Calculated properties

We ran vdW-DF2 on TbB4 (P4/mbm) and found that its heat of formation is -0.5 eV atom⁻¹.